Computed values

Crystal, Symmetry, Functional, Result
tetragonal AlZnNi6, P4/mmm, DFT (r2SCAN), reflectance (450 nm) 62 %; reflectance (550 nm) 66 %; reflectance (633 nm) 67 %; reflectance (650 nm) 68 %
hexagonal PtTaSi, P-62m, DFT (r2SCAN), theoretical band gap with spin-orbit coupling 0.00 eV
monoclinic Zn7Pd4La3, C2/m, DFT (r2SCAN), mean Bader basin volume (La) 21.6 Å³; mean Bader basin volume (Pd) 22.3 Å³; mean Bader basin volume (Zn) 16.3 Å³
tetragonal SnAgLa2, P4/mmm, DFT (r2SCAN), magnetisation 0.045 T; spin polarisation at Fermi level 20 %
cubic ZnNi3, Pm-3m, DFT (r2SCAN), unscreened plasma energy of free electrons 5.52 eV; lowest plasmon 11.00 eV; plasmonic quality −ε1/ε2 at 633 nm 0.58; sunlight absorbed by an opaque piece 30 %; daylight through a 10 nm film 24 %; mean interband ε2 from 800 to 2500 nm 51
triclinic ZnRbBP2O8, P-1, DFT (r2SCAN), elastic constant (C24) 5.4 GPa; elastic constant (C25) -3.8 GPa; elastic constant (C26) 4.6 GPa; elastic constant (C34) -10.6 GPa; elastic constant (C35) 9.3 GPa; elastic constant (C36) -5.8 GPa
monoclinic ScMgRbSe3, P21/m, r2SCAN+rVV10 shifted to the HSE06 gap, refractive index at 589 nm (at 35° from a) 2.25; refractive index at 589 nm (at 55° from c) 2.44; refractive index at 589 nm (along b) 2.45
tetragonal InF, P4/nmm, hybrid DFT (HSE06), theoretical band gap 0.0 eV